DFT results

HSE06 with spin–orbit coupling gives Ba$_{2}$CaGa$_{2}$P$_{4}$ (space group C2/m) a conductivity-to-relaxation-time ratio (undoped, most conductive direction, 600 K) of 0.0060 ×10¹⁸ per Ω m s, a conductivity-to-relaxation-time ratio (undoped, most conductive direction, 900 K) of 0.18 ×10¹⁸ per Ω m s, a second-largest principal value of intrinsic σ/τ at 600 K of 0.0020 ×10¹⁸ per Ω m s, a second-largest principal value of intrinsic σ/τ at 900 K of 0.052 ×10¹⁸ per Ω m s, an undoped σ/τ along the least conducting axis at 600 K of 0.00055 ×10¹⁸ per Ω m s and an undoped σ/τ along the least conducting axis at 900 K of 0.014 ×10¹⁸ per Ω m s.
r2SCAN with spin–orbit coupling predicts that MgPt$_{3}$O$_{6}$ (space group Cmmm) (remark: The undoped crystal's own electrons and holes change the coefficient by 10 μV/K or more up to 10¹⁹ per cm³ at 600 K and up to 10²⁰ at 900 K, and the second set's often at heavier doping and lower temperature too. Those values hang on the gap, and on giving electrons and holes the same relaxation time. r2SCAN usually makes a gap too narrow. HSE06 gives these bands a gap of 1.21 eV) has an intrinsic conductivity normalised by the relaxation time τ at 300 K of 0.0011 ×10¹⁸ per Ω m s, an intrinsic conductivity normalised by the relaxation time τ at 600 K of 0.30 ×10¹⁸ per Ω m s and an intrinsic conductivity normalised by the relaxation time τ at 900 K of 2.3 ×10¹⁸ per Ω m s.
HSE06 with spin–orbit coupling predicts that electron carriers in K$_{2}$Cd(SeO$_{3}$)$_{2}$ (space group R$\bar{3}$m) has a (S²σ/τ)_max at T = 300 K of 14 ×10¹⁰ W/(m K² s), a (S²σ/τ)_max at T = 600 K of 24 ×10¹⁰ W/(m K² s) and a (S²σ/τ)_max at T = 900 K of 29 ×10¹⁰ W/(m K² s).
r2SCAN predicts that CsAs$_{3}$O$_{8}$ (space group C2/c) (absolute temperature 300 K) has a frequency at 50% cumulative lattice thermal conductivity for 100 nm grains of 99 1/cm and a frequency at 90% cumulative lattice thermal conductivity for 100 nm grains of 354 1/cm.
HSE06 with spin–orbit coupling predicts that free holes in Sr$_{4}$PdO$_{6}$ (space group R$\bar{3}$c) has a thermoelectric power (TEP) at 900 K with doping of 1e+18 per cubic centimetre of 786 uV/K, a thermoelectric power (TEP) at 900 K with doping of 1e+19 per cubic centimetre of 588 uV/K, a thermoelectric power (TEP) at 900 K with doping of 1e+20 per cubic centimetre of 391 uV/K and a thermoelectric power (TEP) at 900 K with doping of 1e+21 per cubic centimetre of 203 uV/K.
r2SCAN+rVV10 and r2SCAN predicts that Sb$_{2}$F$_{7}$ (space group P2$_{1}$/m) has an α$_{e}$ of 10.1, a Fröhlich coupling constant α for holes of 10.4 and a ⟨ħω_LO⟩ of 37 meV.
HSE06 with spin–orbit coupling gives free holes in ZnBeGe$_{2}$N$_{4}$ (space group I$\bar{4}$) a thermoelectric power (TEP) at 900 K with doping of 1e+18 per cubic centimetre of 780 uV/K, a thermoelectric power (TEP) at 900 K with doping of 1e+19 per cubic centimetre of 582 uV/K, a thermoelectric power (TEP) at 900 K with doping of 1e+20 per cubic centimetre of 386 uV/K and a thermoelectric power (TEP) at 900 K with doping of 1e+21 per cubic centimetre of 205 uV/K.
HSE06 with spin–orbit coupling gives electrons in SrV2O6 (space group C2/c) a thermoelectric power (TEP) at 900 K with doping of 1e+18 per cubic centimetre of -837 uV/K, a thermoelectric power (TEP) at 900 K with doping of 1e+19 per cubic centimetre of -638 uV/K, a thermoelectric power (TEP) at 900 K with doping of 1e+20 per cubic centimetre of -440 uV/K and a thermoelectric power (TEP) at 900 K with doping of 1e+21 per cubic centimetre of -244 uV/K.
r2SCAN gives KZnBe$_{3}$F$_{9}$ (space group P$\bar{6}$c2) (remark: without LO-TO splitting) a highest Γ-point phonon frequency of 993 1/cm.
r2SCAN+U predicts that Ni$_{2}$PdTiO$_{6}$ (space group R3) has a vibrational free energy F$_{vib}$ at T = 50 K of 69 meV atom⁻¹, a vibrational free energy F$_{vib}$ at T = 100 K of 68 meV atom⁻¹, a vibrational free energy F$_{vib}$ at T = 200 K of 61 meV atom⁻¹, a vibrational free energy F$_{vib}$ at T = 298 K of 47 meV atom⁻¹, a vibrational free energy F$_{vib}$ at T = 600 K of -31 meV atom⁻¹ and a vibrational free energy F$_{vib}$ at T = 1000 K of -190 meV atom⁻¹.
r2SCAN with spin–orbit coupling predicts that electron carriers in Cd$_{2}$GeP$_{4}$ (space group Pnma) (remark: The undoped crystal's own electrons and holes change the coefficient by 10 μV/K or more up to 10¹⁸ per cm³ at 900 K, and the second set's often at heavier doping and lower temperature too. Those values hang on the gap, and on giving electrons and holes the same relaxation time. r2SCAN usually makes a gap too narrow. HSE06 gives these bands a gap of 1.26 eV) has a (S²σ/τ)_max at T = 300 K of 12 ×10¹⁰ W/(m K² s), a (S²σ/τ)_max at T = 600 K of 26 ×10¹⁰ W/(m K² s) and a (S²σ/τ)_max at T = 900 K of 38 ×10¹⁰ W/(m K² s).
r2SCAN+rVV10 predicts that CuIn$_{2}$PSe$_{2}$ (space group I$\bar{4}$m2) (absolute temperature 600 K) has a phonon thermal conductivity (κ$_{ph}$) of 3.9 W/(m K), a lattice thermal conductivity κ$_{pure}$ of isotopically pure material of 3.9 W/(m K), a lattice thermal conductivity κ$_{L}$ for 100 nm grains of 2.1 W/(m K), a phonon thermal diffusivity of 2.3 mm²/s, a volumetric heat capacity at constant volume of 1.65 MJ/(m³ K) and a specific-heat-weighted anharmonic phonon linewidth in percent of frequency of 6.9.